First-principles data

At the DFT (PBEsol) level, a S substitutional on N (next to 1 Al and 3 Ga) in Ga₃AlN₃P (space group #156) (substitution level 1/12) shows a D(E) averaged from about 0.4 eV below to about 0.4 eV above EF of 0.095 states/eV per atom. According to DFT (r2SCAN), a neutral Co-on-Al antisite defect in CoAl (space group #12) (36-atom host supercell) has a D(E) averaged from about 0.4 eV below to about 0.4 eV above EF of 0.606 states/eV per atom, a spin polarization near the Fermi level of -33.47 %, a net spin magnetisation per cell of 17.72 Bohr magnetons and a maximum local spin moment of 1.990 Bohr magnetons. According to DFT (PBE), a Zr substitutional on Sc in C15 ScCo₂ (doped with 25% zirconium) has a D(E) averaged from about 0.4 eV below to about 0.4 eV above EF of 1.220 states/eV per atom, a spin polarization near the Fermi level of -40.05 %, a net spin magnetisation per cell of 6.319 Bohr magnetons and a maximum local spin moment of 0.992 Bohr magnetons. According to BLYP, Zr substituting for W in WMo2 (space group P-3m1) (11.1% Zr) has a D(E) averaged from about 0.4 eV below to about 0.4 eV above EF of 0.612 states/eV per atom. At the BLYP level, an As substitutional on Si (next to 2 Co, 2 Ni and 6 Si) in CoNi₃Si₈ (space group #47) (doped with 6.25% arsenic) shows a D(E) averaged from about 0.4 eV below to about 0.4 eV above EF of 0.230 states/eV per atom. According to DFT (PBEsol), NbWSi₄ (space group #11) has a D(E) averaged from about 0.4 eV below to about 0.4 eV above EF of 0.257 states/eV per atom. At the PBE+D3(BJ) level, a neutral vacant Zr site in ordered Hf₀.₅Zr₀.₅SeTe (space group #10) (24-atom host supercell) shows a D(E) averaged from about 0.4 eV below to about 0.4 eV above EF of 0.372 states/eV per atom. According to optB88-vdW, La substituting for Ca in CaIn2Si2 (space group P4mm) (25% La) has a D(E) averaged from about 0.4 eV below to about 0.4 eV above EF of 0.219 states/eV per atom. According to DFT (PBE), Si₃CGe₂ (space group #119) has a D(E) averaged from about 0.4 eV below to about 0.4 eV above EF of 0.124 states/eV per atom. At the DFT (PBE) level, a neutral C self-interstitial in HfTa₃C₄ (space group #166) (biaxial ε∥ = +3% on (111), 32 atoms/cell) shows a D(E) averaged from about 0.4 eV below to about 0.4 eV above EF of 0.297 states/eV per atom. At the DFT (r2SCAN) level, ordered Hf₀.₂₅Zr₀.₅Ti₀.₂₅Si₀.₇₅Ge₀.₂₅ (space group #6) shows a D(E) averaged from about 0.4 eV below to about 0.4 eV above EF of 0.314 states/eV per atom and an excess enthalpy over a mechanical mixture of Pm HfTi₃Si₃Ge and Pm HfZr₃Si₃Ge of 18.48 meV atom⁻¹. According to DFT (r2SCAN), ZrVP (space group #62) has a D(E) averaged from about 0.4 eV below to about 0.4 eV above EF of 0.459 states/eV per atom. According to DFT (PBE), C15 CaPd2 (space group Fd-3m) has a D(E) averaged from about 0.4 eV below to about 0.4 eV above EF of 0.509 states/eV per atom. According to DFT (r2SCAN), a neutral vacant Tl site in B2 CaTl (32-atom host supercell) has a D(E) averaged from about 0.4 eV below to about 0.4 eV above EF of 0.484 states/eV per atom. According to WC, a W substitutional on Mo (site 2 of 2) in NbMo₂TiN₄ (space group #10) (doped with 25% tungsten) has a D(E) averaged from about 0.4 eV below to about 0.4 eV above EF of 0.342 states/eV per atom. At the PBEsol+D3(BJ) level, ordered SnS₀.₅Te₀.₂₅Se₁.₂₅ (space group #6) shows a D(E) averaged from about 0.4 eV below to about 0.4 eV above EF of 0.168 states/eV per atom. According to DFT (PBE), a neutral Se-on-Te antisite defect (next to 3 W) in NbWSe₂Te₂ (space group #156) (24-atom host supercell) has a D(E) averaged from about 0.4 eV below to about 0.4 eV above EF of 0.448 states/eV per atom. According to DFT (r2SCAN), a neutral vacant N site in TaNbCN (space group #25) (32-atom host supercell) has a D(E) averaged from about 0.4 eV below to about 0.4 eV above EF of 0.484 states/eV per atom. At the DFT (LDA) level, a Ge substitutional on As in NaCl-type SnAs (substitution level 1/16) shows a D(E) averaged from about 0.4 eV below to about 0.4 eV above EF of 0.356 states/eV per atom. According to DFT (r2SCAN), a neutral Ga self-interstitial in θ-CuGa₂ (24-atom host supercell) has a D(E) averaged from about 0.4 eV below to about 0.4 eV above EF of 0.246 states/eV per atom. According to DFT (PBE), a neutral vacant Ag site in B2 ScAg (space group #221) (32-atom host supercell) has a D(E) averaged from about 0.4 eV below to about 0.4 eV above EF of 1.044 states/eV per atom. According to revPBE, a neutral vacant Sn site in rock-salt SnP (32-atom host supercell) has a D(E) averaged from about 0.4 eV below to about 0.4 eV above EF of 0.364 states/eV per atom. At the DFT (PBEsol) level, a neutral Ni-on-Si antisite defect (next to 1 Ni, 3 Pd and 6 Si) in PdNiSi₄ (space group #166) (24-atom host supercell) shows a D(E) averaged from about 0.4 eV below to about 0.4 eV above EF of 0.339 states/eV per atom. At the DFT (LDA) level, Fe₆Co₂PtNi₃ (space group #38) shows a D(E) averaged from about 0.4 eV below to about 0.4 eV above EF of 1.350 states/eV per atom, a spin polarization near the Fermi level of 3.78 % and a maximum local spin moment of 2.343 Bohr magnetons. At the DFT (r2SCAN) level, GeSiCSn (space group R3m) shows a D(E) averaged from about 0.4 eV below to about 0.4 eV above EF of 0.033 states/eV per atom. At the DFT (r2SCAN) level, a Ti substitutional on Sn in AgSnSe₂ (space group #166) (doped with 25% titanium) shows a D(E) averaged from about 0.4 eV below to about 0.4 eV above EF of 0.277 states/eV per atom. According to revTPSS, NaAlSi (space group #67) (ε_biaxial = -1%, strain plane (110)) has a D(E) averaged from about 0.4 eV below to about 0.4 eV above EF of 0.143 states/eV per atom. According to r2SCAN+D3(BJ), a neutral vacant Cu site in vulcanite CuTe (space group #59) (32-atom host supercell) has a D(E) averaged from about 0.4 eV below to about 0.4 eV above EF of 0.406 states/eV per atom. According to revPBE, La₂CuO₄ (space group #69) has a D(E) averaged from about 0.4 eV below to about 0.4 eV above EF of 0.234 states/eV per atom. According to DFT (r2SCAN), a Ge substitutional on P in Cs₂TiPS (space group #10) (substitution level 1/5) has a D(E) averaged from about 0.4 eV below to about 0.4 eV above EF of 0.454 states/eV per atom, a spin polarization near the Fermi level of 30.28 %, a net spin magnetisation per cell of 5.939 Bohr magnetons and a maximum local spin moment of 0.987 Bohr magnetons. According to DFT (PBEsol), a neutral Ru-on-Al antisite in TiRu2Al (space group P4/mmm) (32-atom cell) (remark: doubtful: the average over energy may be far from the value at the Fermi level itself, and can even change the other way) has a D(E) averaged from about 0.4 eV below to about 0.4 eV above EF of 0.564 states/eV per atom. According to DFT (LDA), a Li substitutional on Mg in MgMnN₂ (space group #122) (doped with 25% lithium) (remark: doubtful) has a D(E) averaged from about 0.4 eV below to about 0.4 eV above EF of 0.555 states/eV per atom.